First-principles data

Ti2CSi MAX phase, Sn replacing Si, substituted fraction x = 1/8 by mTASK => density of states within about 0.4 eV of the Fermi level 0.337 states/eV per atom
tetragonal AgCuAsO4 (I-4), neutral Cu-on-Ag antisite, cell size N_atoms = 28 by PBEsol (remark: doubtful: the moment doesn't fit the electron count, so bands are partly filled on this k-mesh) => net spin moment of the cell 3.778 μB, largest spin moment on one atom 0.489 μB